According to PBE, Hf substituting for W in TaWN2 (Pmm2) (under +1% of biaxial strain in the (010) plane ({11-20} on the underlying hexagonal axes), 12.5% Hf) has an electronic DOS in a window of about ±0.4 eV centered on the Fermi energy of 0.349 states/eV per atom.

At the rev-vdW-DF2 level, orthorhombic Ge₂SSe (Pmn2₁, orthorhombic) shows a lattice parameter a of 3.779 Å, a b of 10.79 Å and a lattice parameter c of 4.377 Å.